{"formula": "a-InGaZnO4", "case": "O atom (bonded to 2 In and 2 Ga; 3.28 Å from the defect) at an O vacancy (charge +2; the missing O was bonded to 1 In, 1 Ga and 2 Zn; nearest metals Zn at 1.9 Å, Ga at 2.1 Å, Zn at 2.5 Å, In at 3.0 Å and Ga at 3.1 Å)", "xc": "r²SCAN", "remark": "such values missed their lab check; a learned potential made the glass; the sign means little, as η is near 1", "quadrupole coupling C_Q of ¹⁷O [MHz]": -3.22, "field-gradient asymmetry η": 0.99}